CGe$_{2}$Si$_{2}$Sn(100) surface (Imm2, no. 44), 5.6 Å film by DFT (PBEsol) -> work function 4.80 eV